First-principles data

| formula | system | method | remark | result |
|---|---|---|---|---|
| SbHBr₂ → SbHBr + Br (gas phase) | - | ωB97M-V//ωB97X-D3(BJ) | not checked against measurements | D_0 2.62 eV |
| the transition state in the aqueous cleavage of the Hf-O bond of Hf(OH)3-OHf(OH)3 (a cluster model of HfO2) by OH⁻ | 1 further explicit water, etchant at 1 mol/L, hydrolysis; at this point: Hf-O breaks | ωB97M-V/SMD//B3LYP-D4 | - | WBI of the Hf–O bond to the leaving group 0.05; IAO partial charge of the central Hf 1.83 e; intrinsic atomic orbital (IAO) charge of the departing oxygen -0.89 e |